DFT results

Crystal, Symmetry, System, Functional, Remark, Vertical emission energy if radiative (hole capture at charge +2) [eV], Vertical photoionization energy (hole release from charge +3) [eV]
hexagonal lanthanum sesquioxide, P-3m1, "C dopant on an O site (C_O), overall spin moment 1 μB when the defect charge is +3, 2 μB when it is +2, metastable arrangement when it is +3", r2SCAN meta-GGA, one charge is never the lowest (negative U); the host also self-traps holes; such energies were too low in their lab check, 0.21, 2.35